Calculated properties

orthorhombic rubidium bismuth hydride Rb2BiH [Cmcm, orthorhombic] by r2SCAN meta-GGA → computed Kane parameter Ep for the transition across the lowest direct bandgap 0.00 eV, computed optical absorption edge minus bandgap 0.20 eV
cubic rubidium lithium scandium chloride Rb2LiScCl6 [Fm-3m, cubic] by r²SCAN+rVV10 → computed Kane parameter Ep for the transition across the lowest direct bandgap 0.00 eV
orthorhombic silver metaphosphate (AgPO3) [P2_12_12_1, orthorhombic], gap: HSE06, wavelength: 1550, thickness: 500 by r²SCAN+rVV10 → computed Kane parameter Ep for the transition across the lowest direct bandgap 0.00 eV
monoclinic silver tin bromide Ag2SnBr6 [Cm, monoclinic] by r²SCAN+rVV10 → computed Kane parameter Ep for the transition across the lowest direct bandgap 0.10 eV, computed optical absorption edge minus bandgap 0.37 eV